Simulation summary

We ran r2SCAN on the (210) surface plane of MgCd3S4 (space group P-43m, #215) and found that its specific surface energy is 0.64 J/m².